Calculated properties

## SrCaZr₁₀Bi₂N₅ in P4̄m2
r2SCAN results
bulk modulus: 103 GPa

## Re₂PtC in P6₃/mmc
r2SCAN results
volume: 12.5 Å³ per atom

## BiInSn₆Te₈ in R3m
r2SCAN results
density: 6.44 g/cm³
energy above competing phases: 18 meV/atom
cohesive energy: 2.92 eV/atom

## Y2Be2SiO7 in P-421m
PBEsol, at the ground state's structure results
estimated depth of Ce³⁺'s 5d level below the conduction band: 0.76 eV

## MnPdSb4 in P2/m
r2SCAN results
density: 7.45 g/cm³
energy above competing phases: 29 meV/atom
cohesive energy: 3.14 eV/atom
states at Fermi level: 0.35 per eV per atom

## VO(AsO4) in P4/n
r2SCAN results
density: 4.09 g/cm³
energy above competing phases: 6 meV/atom
cohesive energy: 4.97 eV/atom

## NaTaN₂ in R3̄m
HSE06 results
calculated band gap: 2.25 eV

## (100)-oriented Ni₂GaO₄ surface in Fd3̄m
r2SCAN results
adsorption energy of whole H2 in r2SCAN: -0.11 eV